First-principles data

Compound  Symmetry  Case  Method  Result
CoAl3  P4/mmm  -  AM05  wavenumber of the lowest-lying optical phonon at the Brillouin zone centre (negative if imaginary) 114.1 cm^-1
V2B3  Cmcm  +1% uniaxial strain along [100]  r²SCAN  wavenumber of the lowest-lying optical phonon at the Brillouin zone centre (negative if imaginary) 188.8 cm^-1
V3N2  R-3c  -  MACE-MPA-0 (machine-learned potential)  wavenumber of the lowest-lying optical phonon at the Brillouin zone centre (negative if imaginary) 147.2 cm^-1
ordered AgCdInTe0.5Se2.5  P1  on the lattice of Ag2Zn2In2TeSe5  PET-OMat-S (machine-learned potential)  wavenumber of the lowest-lying optical phonon at the Brillouin zone centre (negative if imaginary) 11.80 cm^-1
Rh3IrYCa  R3m  +3.6% shear strain between [0001] and [1-100]  HSE  wavenumber of the lowest-lying optical phonon at the Brillouin zone centre (negative if imaginary) 67.82 cm^-1
PtV  Cmmm  -  SevenNet-l3i5 (machine-learned potential)  wavenumber of the lowest-lying optical phonon at the Brillouin zone centre (negative if imaginary) 35.86 cm^-1
AlAuS2  R-3m  -  rev-vdW-DF2  wavenumber of the lowest-lying optical phonon at the Brillouin zone centre (negative if imaginary) 86.11 cm^-1; average lattice thermal conductivity at room temperature 16.04 W/m·K; basal-plane (⊥ c) lattice thermal conductivity at room temperature 13.27 W/m·K; phonon thermal conductivity along the c-axis at room temperature 21.60 W/m·K; average lattice thermal conductivity of the isotopically pure crystal at room temperature 16.10 W/m·K
AlTl4AgSe8  P-42m  -  r²SCAN  wavenumber of the lowest-lying optical phonon at the Brillouin zone centre (negative if imaginary) 24.75 cm^-1